First-principles data

Formula	Case	Theory	Remark	Harmonic wavenumber of the guest with the glass held still (highest mode) [cm-1]	Harmonic wavenumber of the guest with the glass held still (2nd highest mode) [cm-1]	Harmonic wavenumber of the guest with the glass held still (3rd highest mode) [cm-1]	Harmonic wavenumber of the guest with the glass held still (4th highest mode) [cm-1]	Harmonic wavenumber of the guest with the glass held still (5th highest mode) [cm-1]	Harmonic wavenumber of the guest with the glass held still (6th highest mode) [cm-1]
amorphous silicon oxycarbide with 9% C and no H (modelled as Si42C10O64)	one NO molecule, at one cell's lowest site, centred 3.12 Å from the nearest atom of the undisturbed glass, closest contact N to O 2.96 Å, at rest	r²SCAN+rVV10	the glass is a bond-switching model; the search can miss sites where the gas takes an electron or reacts	1990	150	100	80	80	60